non-crystalline SiOₓ of composition x = 1.5 (Si44O66 cell), reaction Si-Si + HCl → Si-Cl + H-Si of one molecule with one Si-Si bond, at one 2.3 Å bond selected for low transition-state energy, attacked Si coordinated by 2 O and 2 Si, leaving Si by 3 O and 1 Si, its other bonds at 107°, 108° and 116° to the breaking bond by PBE0-D3(BJ) on r2SCAN+rVV10 geometries (remark: not checked against measurements; the glass is a bond-switching model) → energy of the molecule beside the bond before it reacts (relative to the free gas and the empty glass) -0.39 eV
MgSiO3 with an amorphous structure, reaction Mg-O + H2 → Mg-H + H-O of one molecule with one Mg-O bond, one representative bond of length 2.03 Å between the attacked Mg (bound to 5 O) and the departing O (bound to 1 Si and 2 Mg, at 121° and 124° to the bond) by PBE0-D3(BJ) on r2SCAN+rVV10 geometries (remark: not checked against measurements; a learned potential made the glass; the search is unsure in glasses with a metal) → energy of the molecule beside the bond before it reacts (relative to the free gas and the empty glass) 0.28 eV
amorphous Ta2O5, reaction Ta-O + CH3OH → Ta-OCH3 + H-O of one molecule with one Ta-O bond, at one 2.03 Å bond picked as typical, with the attacked Ta bonded to 6 O, and the leaving O to 3 Ta at angles of 130° and 135° to the bond by rev-vdW-DF2 on r2SCAN+rVV10 geometries (remark: not checked against measurements; a learned potential made the glass; other bonds change too; the search is unsure in glasses with a metal) → energy of the molecule beside the bond before it reacts (relative to the free gas and the empty glass) 0.67 eV
Si28B6P4O75 model of BPSG with three B and two P for every 14 Si, reaction Si-O + HBr → Si-Br + H-O of one molecule with one Si-O bond, at a typical Si–O–Si linkage of 142°, breaking bond 1.62 Å, target Si bonded to 4 O, leaving O to 2 Si by r2SCAN on r2SCAN+rVV10 geometries (remark: not checked against measurements; the glass is a bond-switching model) → energy of the molecule beside the bond before it reacts (relative to the free gas and the empty glass) -0.23 eV
amorphous SrTiO3, reaction Sr-O + NH3 → Sr-NH2 + H-O of one molecule with one Sr-O bond, at one 2.79 Å bond picked as typical, with the attacked Sr bonded to 8 O, and the leaving O to 3 Ti and 2 Sr at angles of 75°, 83°, 88° and 161° to the bond by r2SCAN on r2SCAN+rVV10 geometries (remark: not checked against measurements; a learned potential made the glass; other bonds change too; the search is unsure in glasses with a metal) → energy of the molecule beside the bond before it reacts (relative to the free gas and the empty glass) 1.39 eV
La2Si2O7 with an amorphous structure, reaction Si-O + HF → Si-F + H-O of one molecule with one Si-O bond, for cleavage of one typical 1.61 Å bond between the Si under attack (bound to 4 O) and the departing O (bound to 1 Si and 3 La, at 94°, 96° and 145° to that bond) by rev-vdW-DF2 on r2SCAN+rVV10 geometries (remark: not checked against measurements; a learned potential made the glass; other bonds change too; the search is unsure in glasses with a metal) → energy of the molecule beside the bond before it reacts (relative to the free gas and the empty glass) -0.46 eV
a-SiCN:H with 21 at.% H (modeled as Si46N32C26H28), reaction Si-H + HBr → Si-Br + H2 of one molecule with one Si-H bond, at one 1.49 Å bond picked for a low transition state, with the attacked Si bonded to H at 1.49, N at 1.81, C at 1.94 and C at 2.13 Å, and the leaving H to 1 Si by rev-vdW-DF2 on r2SCAN+rVV10 geometries (remark: not checked against measurements; the glass is a bond-switching model; this glass's gap and easiest reactions may be those of defects) → energy of the molecule beside the bond before it reacts (relative to the free gas and the empty glass) -0.54 eV
Hf2Si2O5N2 with an amorphous structure, reaction Hf-N + H2 → Hf-H + H-N of one molecule with one Hf-N bond, attack at Hf with 3 O and 4 N nearest neighbors, breaking a typical 2.22 Å bond to N, which has 4 Hf neighbors and bond angles of 94°, 112° and 113° with that bond by PBE0-D3(BJ) on r2SCAN+rVV10 geometries (remark: not checked against measurements; a learned potential made the glass; the search is unsure in glasses with a metal; includes a lasting rearrangement of the glass) → energy of the molecule beside the bond before it reacts (relative to the free gas and the empty glass) -0.31 eV
Zr2Al2O7 with an amorphous structure, reaction Al-O + H2 → Al-H + H-O of one molecule with one Al-O bond, one bond selected for low product energy, r = 1.81 Å, CN(attacked Al) = 5 O, CN(leaving O) = 2 Al + 1 Zr, angles to the bond at the leaving atom 104° and 136° by PBE0-D3(BJ) on r2SCAN+rVV10 geometries (remark: not checked against measurements; a learned potential made the glass; the search is unsure in glasses with a metal) → energy of the molecule beside the bond before it reacts (relative to the free gas and the empty glass) 0.79 eV
ordinary-density a-SiO2 constructed with a bond-switching algorithm, reaction Si-O + HCl → Si-Cl + H-O of one molecule with one Si-O bond, at a typical Si–O–Si linkage of 156°, breaking bond 1.62 Å, target Si bonded to 4 O, leaving O to 2 Si by rev-vdW-DF2 on r2SCAN+rVV10 geometries (remark: not checked against measurements; the glass is a bond-switching model) → energy of the molecule beside the bond before it reacts (relative to the free gas and the empty glass) -0.38 eV
LaAlO3 with an amorphous structure, reaction La-O + H2 → La-H + H-O of one molecule with one La-O bond, for cleavage of one 2.22 Å bond chosen for its low final-state energy, with attack on La bound to 6 O and the leaving O bridging 3 La at 118° and 127° to the cleaved bond by PBE0-D3(BJ) on r2SCAN+rVV10 geometries (remark: not checked against measurements; a learned potential made the glass; the search is unsure in glasses with a metal) → energy of the molecule beside the bond before it reacts (relative to the free gas and the empty glass) -0.01 eV
Al3O3N with an amorphous structure, reaction Al-N + H2 → Al-H + H-N of one molecule with one Al-N bond, one 1.93 Å Al–N bond chosen for a low-energy product, attacked Al bonded to 2 O + 2 N, leaving N bonded to 4 Al, its other bonds at 100°, 107° and 107° to the reacting bond by PBE0-D3(BJ) on r2SCAN+rVV10 geometries (remark: not checked against measurements; a learned potential made the glass; other bonds change too; the search is unsure in glasses with a metal) → energy of the molecule beside the bond before it reacts (relative to the free gas and the empty glass) 1.16 eV
low-k organosilicate glass (SiCOH) with a 1:3 CH3:Si ratio (Si30C10O55H30 supercell), reaction Si-CH3 + HBr → Si-Br + CH4 of one molecule with one Si-CH3 bond, for one representative 1.83 Å Si–C bond, attacked Si coordinated by 3 O and 1 C, leaving C by 3 H and 1 Si, at 110°, 111° and 111° to the breaking bond by r2SCAN+rVV10 (remark: not checked against measurements; the glass is a bond-switching model) → energy of the molecule beside the bond before it reacts (relative to the free gas and the empty glass) -0.15 eV
amorphous SiBCN with 8 at.% H (Si28B24N54C8H10 model), reaction Si-N + CH3OH → Si-OCH3 + H-N of one molecule with one Si-N bond, at one 1.77 Å bond picked for a low transition state, with the attacked Si bonded to 3 N and 1 C, and the leaving N to 1 H, 1 B and 1 Si at angles of 108° and 146° to the bond by PBE0-D3(BJ) on r2SCAN+rVV10 geometries (remark: not checked against measurements; the glass is a bond-switching model; other bonds change too; this glass's gap and easiest reactions may be those of defects) → energy of the molecule beside the bond before it reacts (relative to the free gas and the empty glass) -0.32 eV
hydrogen-free a-SiOC containing 9 at.% carbon (Si42C10O64 cell), reaction Si-O + CH3OH → Si-OCH3 + H-O of one molecule with one Si-O bond, one site chosen for a low-lying TS, d(Si–O) = 1.67 Å, ∠Si–O–Si = 133°, 4 O on the attacked Si, 2 Si on the leaving O by r2SCAN+rVV10 (remark: not checked against measurements; the glass is a bond-switching model; other bonds change too) → energy of the molecule beside the bond before it reacts (relative to the free gas and the empty glass) -0.96 eV
Si4O5N2 with an amorphous structure, reaction Si-O + HCl → Si-Cl + H-O of one molecule with one Si-O bond, one representative site, d(Si–O) = 1.61 Å, ∠Si–O–Si = 167°, attacked Si bound to 2 O + 2 N, leaving O to 2 Si by r2SCAN on r2SCAN+rVV10 geometries (remark: not checked against measurements; a learned potential made the glass) → energy of the molecule beside the bond before it reacts (relative to the free gas and the empty glass) 0.82 eV
HfSiO4 with an amorphous structure, reaction Hf-O + CH3OH → Hf-OCH3 + H-O of one molecule with one Hf-O bond, one representative bond of length 2.19 Å between the attacked Hf (bound to 7 O) and the departing O (bound to 1 Si and 2 Hf, at 87° and 136° to the bond) by rev-vdW-DF2 on r2SCAN+rVV10 geometries (remark: not checked against measurements; a learned potential made the glass; other bonds change too; the search is unsure in glasses with a metal) → energy of the molecule beside the bond before it reacts (relative to the free gas and the empty glass) -0.89 eV
Na2Si2O5 with an amorphous structure, reaction Na-O + NH3 → Na-NH2 + H-O of one molecule with one Na-O bond, at a representative 2.28 Å Na–O bond, with the attacked Na coordinated by 5 O, and the leaving O by 1 Si and 3 Na at 86°, 99° and 134° to that bond by rev-vdW-DF2 on r2SCAN+rVV10 geometries (remark: not checked against measurements; a learned potential made the glass; other bonds change too; the search is unsure in glasses with a metal; includes a lasting rearrangement of the glass) → energy of the molecule beside the bond before it reacts (relative to the free gas and the empty glass) 0.34 eV
hydrogenated silicon-rich silicon nitride (SRN, a-SiN:H, H atomic fraction 13%) represented by Si52N56H16, reaction Si-Si + NH3 → Si-NH2 + H-Si of one molecule with one Si-Si bond, reaction at one typical bond 2.34 Å long, with 3 N and 1 Si around the attacked silicon and 2 N and 2 Si around the outgoing one, whose remaining bonds lie 98°, 118° and 121° from the reacting bond by rev-vdW-DF2 on r2SCAN+rVV10 geometries (remark: not checked against measurements; the glass is a bond-switching model; other bonds change too) → energy of the molecule beside the bond before it reacts (relative to the free gas and the empty glass) 1.07 eV